First-principles data

With r2SCAN meta-GGA, we obtain for cubic Pt$_4$BaSi$_{12}$ in Im$\bar{3}$ a unscreened plasma energy of free electrons of 3.93 eV, a lowest plasmon of 16.07 eV, a plasmonic quality −ε1/ε2 at 633 nm of 0.21, a sunlight absorbed by an opaque piece of 38 %, a daylight through a 10 nm film of 36 % and a mean interband ε2 from 800 to 2500 nm of 50.
Calculations on Na3CrH6 in R-3 with r2SCAN meta-GGA yield an electron density of states mass of 1.4 m_e, an effective density of conduction states at 300 K of 4.3e+19 per cm³, a distance to the next conduction band of its spin of 0.66 eV, a distance to the conduction bottom of the other spin of 0.16 eV, a hole mass of 35 m_e and a hole density of states mass of 39 m_e.